Calculated properties

With r²SCAN+rVV10, we obtain for ZnTiZrN in P2/m a N(E) within ~0.4 eV of E_F of 0.502 states/eV per atom and a mixing energy relative to Ti2ZnN and Zr2ZnN in the R-3m structure of 62.62 meV atom⁻¹.
Calculations on Pb3SnO6 in R-3 (+2% uniaxial strain along [11-20]) with DFT-PBEsol yield a lowest ω_opt(Γ) (< 0 if imaginary) of 66.24 1/cm, an average electronic part of the relative permittivity of 7.702 and a long-wavelength index of refraction (isotropic average) of 2.775.